At the HSE06 on r2SCAN+rVV10 geometries level, monoclinic (P21/c) HfO2 with uncompensated vacancies on 1.56% of the O sites (clamped to the polar phase's (111) plane at 0% biaxial strain, in its own lowest orientation, Hf32O63 cell) (remark: not checked against measurements; the monoclinic phase is strongly distorted) shows a highest occupied level relative to that of the polar Pca2_1 film, aligned at the anions of 0.05 eV and a ΔE_C relative to the polar Pca21 film (aligned at the anions) of 0.08 eV.

According to LAK on r2SCAN geometries, a Zn atom (bonded to 4 O; 2.84 Å from the defect) at interstitial H (charge -1; as a hydroxyl; nearest metals Zn at 2.2 Å, Zn at 2.7 Å, In at 2.7 Å, Zn at 2.7 Å and Zn at 2.8 Å) in amorphous In-Ga-Zn oxide (In:Ga:Zn = 1:1:4) (remark: such values missed their lab check; a learned potential made the glass; it may ionize in a larger cell; metals trap two of the electrons, and in HSE06 such forms are almost never as stable as charge +1) has a ⁶⁷Zn quadrupolar coupling constant C_Q of -33.7 MHz.

According to HSE06, a C vacancy near the interface of SiO2 on 4H-SiC(1-100) (5.6 Å into the 4H-SiC from interface 1, at a site bonded to 4 Si) (remark: one site in one model; this method missed its lab check) has an E_t − E_v (+1/0), a-SiO2 of 3.83 eV and a (+1/0) charge transition level below the CBM of amorphous SiO2 of 3.64 eV.

At the ωB97M-V//ωB97X-D3(BJ) level, gaseous AlCl2(NMe2) (name: dichloro(dimethylamido)aluminium) shows an E(cation, optimized) − E(cation, neutral geometry) of -0.40 eV.

At the r2SCAN-D4//ωB97X-D3(BJ) level, the gas-phase reaction Hf(CH3)2Cp2 + Si(OH)(NH2)3 → Hf(OSi(NH2)3)(CH3)2Cp + CpH (second reactant: a molecular model of a silanol on nitride; surface modeled: silicon nitride) (remark: not checked against measurements; part of the path wasn't followed, so the barrier may be higher) shows a ΔH‡(298 K) relative to separated reactants on the singlet surface of 45.5 kJ mol⁻¹.

According to r²SCAN, an O atom (bonded to 2 In and 1 Ga; 2.84 Å from the defect) at an O vacancy holding one H (charge -1; as H on metal; the missing O was bonded to 2 Ga and 1 Zn; nearest metals Zn at 1.7 Å, Ga at 1.7 Å, Ga at 2.9 Å, Ga at 3.5 Å and In at 3.8 Å) in underdense amorphous InGaZnO4 of density 4.75 g/cm³ (remark: such values missed their lab check; a learned potential made the glass; metals trap two of the electrons, and in HSE06 such forms are almost never as stable as charge +1) has a ¹⁷O quadrupolar coupling constant C_Q of 5.52 MHz and an EFG asymmetry parameter η of 0.39.

According to B2GP-PLYP-D3(BJ)//ωB97X-D3(BJ), electron-attachment-induced SiH3O loss from gas-phase InCl2(OSiH3) giving InCl2⁻ (remark: not checked against measurements) has a minimum energy thermochemically required for the reaction at 0 K of 0.38 eV.

At the HSE06 level, a singly coordinated O with a dangling bond, bonded to one Si, near the SiO2/Si(001) interface, interface model 3 (5.4 Å into the amorphous SiO2 from interface 1) (remark: one site in one model) shows a M_tot (spin) for charge state -1 of 0.00 Bohr magnetons, a shortest bond length of the O atom, to Si, charge state -1 of 1.532 angstrom and an IAO atomic charge of O for the defect in charge state -1 of -1.06 e.

At the CCSD(T)//ωB97X-D3(BJ) level, the gas-phase dissociative ionization e⁻ + isoprene → CH3C(CH2)CCH2⁺ + H + 2 e⁻ (parent molecule: 2-methyl-1,3-butadiene) shows a minimum energy thermochemically required for the reaction at 0 K of 11.67 eV.

According to RPBE//rev-vdW-DF2, the formation of Al(Me-amd)(C2H5)* and C2H5* from Al(Me-amd)(C2H5)2* at the Al/Rh-terminated (110) surface of RhAl (Me-amd: N,N'-dimethylacetamidinate) (remark: this method puts whole depositions too far uphill) has a reaction energy for separately adsorbed reactants and products of -0.70 eV.

According to binary-encounter-Bethe (BEB) theory on Hartree-Fock orbitals with an ωB97M-V threshold, gaseous TeO2F2 (name: difluorodioxotellurium) (remark: not checked against measurements) has a total ionisation cross section σ_ion for 200 eV electrons of 6.58 Å², a total ionisation cross section σ_ion for 500 eV electrons of 4.27 Å² and a total ionisation cross section σ_ion for 1000 eV electrons of 2.69 Å².

According to r2SCAN-D4//ωB97X-D3(BJ), the gas-phase dissociative ionization e⁻ + Co(CO)(NO)(CNMe) → Co(CO)(NO) + CNMe⁺ + 2 e⁻ (CNMe: methyl isocyanide) (remark: not checked against measurements) has a minimum energy thermochemically required for the reaction at 0 K of 13.04 eV.

According to LDA, rutile TiO2 with 1 Al for Ti and 1 F for O in 8 formula units (lowest arrangement found, (110) film clamped to the lattice of MoO2, space group P1, the ideal rutile cell's axes a ≤ b, single domain at 0 K and fixed strain) (remark: the same calculation in r2SCAN+rVV10 missed its lab check; the cell is polar, so this may be a frozen ferroelectric's response; undoped rutile TiO2 comes out much too soft) has an average static dielectric constant of 56.7, a total (electronic + ionic) out-of-plane dielectric constant of 45.0, a static dielectric constant along a of 44.1, a static dielectric constant along b of 46.6 and a static permittivity parallel to the c axis of 79.4.

According to PBEsol ΔSCF on r2SCAN+rVV10 geometries, an N atom (in C6H18HfN3; bonded to 2 C and Hf) of the adsorbed product of the step Hf(NMe2)4 → Hf(NMe2)3* + NMe2* on clean Rh(111) surface (coverage 1.01 per nm²) (remark: its lab check passed, but had no case like this; the product may have lower forms; the hole is probably overscreened in this small cell) has a N 1s binding energy (referenced to the Fermi level, calibrated to one measured line) of 398.09 eV.

According to LDA on r2SCAN+rVV10 geometries, a vacuum-separated Hf0.5Zr0.5O2 (101) slab containing 5 cation planes and constructed from the tetragonal structure (space group P42/nmc) (indexed on a 3.6 × 3.6 × 5.2 Å cell, Hf and Zr in alternate planes, with 1 H2O taken up on each face per 45 Å² cell) (remark: not checked against measurements; sensitive to the arrangement of H) has a size of the vacuum-level shift from one face to the other of 0.04 eV.

At the DD-PBE0 on HSE06 geometries level, the N(O)-H(i) associate in monoclinic ZrO2 (charge -1, spin 1/2, on the O site with 3 Zr at a mean 2.09 Å, about C1 symmetry) (remark: this charge is never the stable one) shows a total hydrogen spin population of 0.01 electrons, a total nitrogen spin population of 0.00 electrons, a total oxygen spin population of 0.29 electrons and a total zirconium spin population of 0.69 electrons.

According to HSE06 on r2SCAN+rVV10 geometries, rs-AlN with 25 cation% Zn and 8.33 cation% W (stress-free, one quasi-random Al32Zn12W4N48 cell) (remark: the same calculation in r2SCAN+rVV10 missed its lab check) has an energy relative to the wurtzite-type (B4) structure of 301.2 meV per formula unit.

According to PBE0-D3(BJ)//ωB97X-D3(BJ), the gas-phase ion-pair formation e⁻ + HNiPr2 → NHiPr⁺ (rearranged) + iPr⁻ + e⁻ (parent molecule: diisopropylamine) (remark: not checked against measurements) has a minimum energy thermochemically required for the reaction at 0 K of 8.48 eV.

According to HSE06, Pd(i) in monoclinic HfO2 (P21/c) (remark: a lower state may be missing; less sure for a partly filled d or f shell; the host's gap may be too narrow; this method missed its lab check) has an E(0/2-) - E_VBM of 5.00 eV and an E_CBM - E(0/2-) of 0.68 eV.

At the r2SCAN+rVV10 level, butyl(dimethylamino)dimethylsilane adsorbed on methylated amorphous SiO2 with 2.8 Si-CH3/nm² and 1.4 OH/nm² (model of SiOCH) (1.45 nm² cell) (remark: one patch of a glass that a learned potential made; the slab may have a lower form) shows a shortest nitrogen–hydrogen distance, from the molecule to the surface of 1.60 angstrom and a net QTAIM (Bader) charge of the adsorbed species of 0.10 e.

According to optB88-vdW//rev-vdW-DF2, Al(C2H5)2F(ads) on IrAl(110) with Al/Ir termination (remark: the same calculation in rev-vdW-DF2 missed its lab check on binding energies) has a ΔG_ads (harmonic approximation, 200 °C, 10 Pa) of -0.71 eV, a ΔG_ads (harmonic approximation, 300 °C, 10 Pa) of -0.40 eV and a ΔG_ads (harmonic approximation, 400 °C, 10 Pa) of -0.09 eV.

At the dielectric-dependent r2SCAN hybrid on r2SCAN geometries level, the 90-degree Shockley partial in AlP (F-43m) (Burgers vector 1/6⟨112⟩, line along ⟨110⟩, glide plane (111), core structure: glide set, with the single-period reconstruction, dipole array with cores 19 Å apart) (remark: the same calculation in HSE06 missed its lab check; the cell has little or no gap, so it may not be converged) shows an E_HOMO − E_VBM(bulk) over both dislocation cores, with bulk E_g = 2.58 eV of 1.27 eV and a lowest empty electronic level of the two cores, referenced to the bulk E_v (E_g,bulk = 2.58 eV) of 1.80 eV.

At the r2SCAN+rVV10 level, initially bare bixbyite Y2O3(111), after replacing 4.6 O per nm² by 2 Cl each (1.94 nm² cell) (remark: a rebuilt layer, which a real surface needn't reach) shows a mean Bader charge before modification of surface Y bonded to 3 Cl of the added atoms of 2.19 e, a mean Bader charge of surface Y bonded to 3 added Cl, after modification of 2.18 e, a mean Y–O back-bond length before modification, for back bonds that stay intact, surface Y bonded to 3 of the added Cl of 2.266 angstrom and a mean Y–O back-bond length after modification, intact back bonds of surface Y bonded to 3 added Cl of 2.240 angstrom.

According to r²SCAN, Ge-doped wurtzite Al0.75Sc0.25N with Ge on 6.25% of cation sites and charge-compensating vacancies on 2.08% of cation sites (stress-free, one quasi-random Al32Sc12Ge3N48 cell) has a clamped static relative permittivity perpendicular to the c axis of 9.35 and a static dielectric constant along c at fixed strain of 12.20.